Simulation summary

orthorhombic La4N2Se3(100) slab in Pnnm, 7.2 Å thick by PBEsol -> EA 3.6 eV
monoclinic S3SeW2 in Cm, sheet, 2 monolayers by r²SCAN (remark: doubtful) -> EA 3.6 eV